DFT results

Task: estimate the transition-state theory on optB88-vdW//r2SCAN+rVV10 result for the reaction Hf(NMe2)4 → C8H23HfN4* + H* (by C-H scission; Hf(NMe2)4 = tetrakis(dimethylamido)hafnium) at a full inhibitor layer of (dimethylamino)trimethylsilane (bound by SiMe3(NMe2) → SiC3H9* + C2H6N*; 1.3 per nm²) on bare (001) face of TiSi$_{2}$ in the C54 structure (Strukturbericht notation) (in-plane cell area 1.57 nm², pressure of the gas 10 Pa) (remark: not checked against measurements; the slab has a lower form; with estimated vibrations).
Answer: Arrhenius activation energy of the surface reaction starting from the adsorbed state at 250 °C 0.92 eV, log10 of the rate constant from the adsorbed state in s⁻¹ at 250 °C -0.8, decadic logarithm of the reverse reaction rate constant, k in s⁻¹, at 250 °C 9.9 and log10 of the fraction of impinging molecules that react at 250 °C -12.2

Task: estimate the optB88-vdW//r2SCAN+rVV10 result for the reaction O-H* + Hf(NMe2)4 → O-Hf(NMe2)3* + HNMe2 (Hf(NMe2)4 = tetrakis(dimethylamido)hafnium) at a full inhibitor layer of aniline (bound by aniline → C6H6N* + H*; 1.4 per nm²) on dehydrated amorphous SiO$_{2}$ with 1.4 free OH groups per nm² and strained, exposed Si atoms (1.45 nm² supercell) (remark: not checked against measurements; one patch of a glass that a learned potential made; the slab has a lower form).
Answer: reaction energy with the products still adsorbed, referenced to the separated reactants -1.92 eV and ΔE$_{r}$ for non-interacting reactants going to non-interacting products -1.67 eV

Task: estimate the transition-state theory on optB88-vdW//r2SCAN+rVV10 result for the reaction Ru(tmm)(CO)3 → Ru(tmm)(CO)2* + CO* (Ru(tmm)(CO)3 = tricarbonyl(trimethylenemethane)ruthenium) at a full inhibitor layer of isopropanol (bound by iPrOH → C3H7O* + ½ H2; 5.0 per nm²), less one molecule per cell, on clean (100)-oriented TiN surface (in-plane cell area 1.78 nm², pressure of the gas 10 Pa) (remark: not checked against measurements; from a constrained structure, not a true saddle; its electronic state is in doubt; the top may be a constrained point on the way into the layer; with estimated vibrations).
Answer: Arrhenius activation energy of the surface reaction starting from the adsorbed state at 250 °C 1.35 eV, log10 of the rate constant from the adsorbed state in s⁻¹ at 250 °C -1.7 and log10(forward TOF / s⁻¹) at 250 °C, without the back reaction -9.1

Task: estimate the transition-state theory on r2SCAN+rVV10 result for (cyclopentadienyl)tris(dimethylamido)zirconium adsorbed on a full inhibitor layer of (dimethylamino)trimethylsilane (bound by SiMe3(NMe2) → SiC5H14N* + ½ H2; 2.0 per nm²) on bare (110) face of tungsten (in-plane cell area 1.48 nm², pressure of the gas 10 Pa) (remark: not checked against measurements; with estimated vibrations).
Answer: log10 θ$_{eq}$ of the intact molecule at 250 °C, neglecting reactions -8.6